Si$_3$As$_{11}$ (Pm) by r2SCAN+rVV10 => net spin moment 0.00 μ_B/atom
ScAuSi (F$\bar{4}$3m) by r2SCAN => computed E$_{gap}$ 0.48 eV
VMnFeSi (F-43m) by r2SCAN => volume 10.9 Å^3/atom
PtSnSe (P2$_1$3) by r2SCAN+rVV10 => ΔH$_f$ -0.65 eV/atom
TbCuS$_2$ (P2$_1$/c) by HSE06 (remark: 4f levels left out) => computed smallest valence-to-conduction band separation at the same k-point 2.18 eV
CuTiO3 (P-1) by r2SCAN+U => lowest zone-center optical phonon frequency 125 cm^-1
BeAlRhSe$_4$ (Imma) by r2SCAN => ΔH$_f$ -0.78 eV/atom
Hg$_2$S$_2$O$_7$ (C2) by r2SCAN+D4 => ρ 6.01 g/cc, decomposition energy ΔE$_d$ (compound minus competing phases) 15 meV per atom
β-FeB$_4$O$_7$ by r2SCAN+U => bulk modulus K 229 GPa
Nd2BiO2 (I4/mmm), (105) surface by r2SCAN+rVV10 => specific surface energy 1.13 J/m²
ZrNbFeCoSnTe (R3m) by r2SCAN+rVV10 => volume 17.8 Å^3/atom
InGa$_3$Al$_3$ (I4mm) by G0W0@r2SCAN => τ$_e$ at 2 eV (G₀W₀) 12.2 fs, G₀W₀ IMFP for 2 eV electrons 17.1 nm, G₀W₀ IMFP for 5 eV electrons 3.5 nm, G0W0 hole lifetime at 2 eV 10.6 fs, inelastic mean free path (IMFP) of 2 eV holes from G₀W₀ 13.6 nm
bct triiron boride by G0W0@PBEsol => τ$_e$ at 2 eV (G₀W₀, PBEsol starting point) 2.9 fs, electron IMFP at 2 eV from PBEsol-based G0W0 0.4 nm, electron IMFP at 5 eV from PBEsol-based G0W0 0.3 nm, τ$_h$ at 2 eV (G₀W₀, PBEsol starting point) 3.0 fs, hot-hole inelastic scattering length at 2 eV by G0W0 starting from PBEsol 0.2 nm, ratio of majority-spin to minority-spin electron inelastic mean free paths at 2 eV (G0W0 on PBEsol) 9.4
GaHfNbO$_6$ (Pc) by r2SCAN with the gap of HSE06, with independent particles => film k at 193 nm 0.96, real part of the film's complex refractive index at 193 nm 2.59
Cu4MgNb2Te8 (I-4m2), temperature: 600, carriers: holes, doping: 19 by AMSET, without screening, in r2SCAN with spin-orbit coupling => hole mobility at 600 K (AMSET) 29 cm²/(V s), S (AMSET, p = 10¹⁹ cm⁻³, T = 600 K) 453 μV K⁻¹, AMSET power factor S²σ at optimal hole doping at 600 K 17.9 μW/(cm K²)
La$_8$Ga$_2$Ti$_2$O$_{19}$ (Pm) by HSE06 => computed E$_{gap}$ 4.05 eV
Cu$_2$ScO$_4$ (C2/c) by Boltzmann equation in r2SCAN+U (remark: without scattering by spins) => κ$_L$,max/κ$_L$,min at room temperature from the r²SCAN+U phonon BTE 1.39, κ$_{lat}$ along the lowest-conductivity axis (T = 300 K, BTE, r²SCAN+U) 11.42 W/(m·K), Tr(κ$_{ph}$)/3 at room temperature from the phonon Boltzmann equation at the r2SCAN+U level 13.24 W/(m·K)
half-Heusler HfPtGe (331) surface by r2SCAN (remark: may be polar) => specific surface energy 2.14 J/m²
BeAlSiO$_3$N (P6$_3$/m) by r2SCAN => ΔH$_f$ -2.64 eV/atom
Li2CdSiTe4 (I-4) by HSE06 => computed E$_{gap}$ 2.46 eV
cubic spinel zinc germanate, temperature: 300, mass of: Zn, mass: 24.3 by Boltzmann equation in r2SCAN, with Zn's mass set to 24.3 => directionally averaged κ$_L$ at room temperature from the r2SCAN phonon BTE with one element's mass altered 14.50 W/(m·K), r2SCAN Boltzmann-transport lattice thermal conductivity κ$_l$ along the best-conducting direction at room temperature after mass substitution on one element 14.50 W/(m·K), lattice thermal conductivity along the least conductive direction at room temperature (BTE, r2SCAN, one element's atomic mass modified) 14.50 W/(m·K), ratio of κ$_{ph}$ along the most conductive direction to that along the least conductive at room temperature with one element assigned a different mass (Boltzmann transport, r²SCAN meta-GGA) 1.00, direction-averaged κ$_L$ at room temperature without isotope scattering (r2SCAN phonon BTE, modified atomic mass for one element) 14.75 W/(m·K), mean relative phonon linewidth at room temperature (BTE, r2SCAN, one element's mass changed) 1.93 %
Lu$_2$W$_3$O$_{12}$ (lutetium tungstate) (Pba2) by r2SCANh => static ε$_r$ 7.3
LiCuO$_2$ (I4$_1$/amd) by r2SCAN+U+rVV10 => rigidity modulus 99 GPa, Young's modulus (Y) 242 GPa
Na$_2$Zn$_2$SiS$_5$ (P2$_1$) by r2SCAN => bulk modulus K 43 GPa